Simulation summary

HSEsol run on TiSiC2 (R3m), +2% isotropic strain within the (0001) plane finished: calculated lowest direct bandgap = 2.272 eV
PET-OMAD-S (machine-learned potential) run on W3MoO12 (P4), -1.5% biaxial strain in the (001) plane, other dimensions held finished: energy relative to the unstrained structure = 3.231 meV per atom, average in-plane stress (tensile positive) = -2.705 GPa
PBEsol run on Sn2CdZnO4 (Pm) finished: electron effective mass m* = 0.51 mₑ
revTPSS run on ZrBeSi (P6_3/mmc), -1.5% isotropic strain within the (10-10) plane finished: energy relative to the unstrained structure = 6.250 meV per atom, average in-plane stress (tensile positive) = -4.970 GPa
r2SCAN run on SrHfO3 (Pm-3m), at 20 GPa finished: D_calc = 8.258 g/cm^3; vs experimental value: SrHfO3 (perovskite) at ambient pressure: density = 7.74 g/cm³ (from unit-cell volume)
SevenNet-l3i5 (machine-learned potential) run on Mn2Ni4AuSi (R-3m) (remark: without LO-TO splitting) finished: highest phonon wavenumber at q = 0 (without LO–TO splitting) = 332 cm^-1
PW91 run on Cd2AsCl (P3m1), +2.4% biaxial strain in the (0001) plane finished: energy relative to the unstrained structure = 7.425 meV per atom, average in-plane stress (tensile positive) = 1.654 GPa
PBE run on Ti4C3N (R-3m), -0.75% isotropic strain within the (0001) plane finished: relative change in the (0001) interplanar spacing = 0.375 %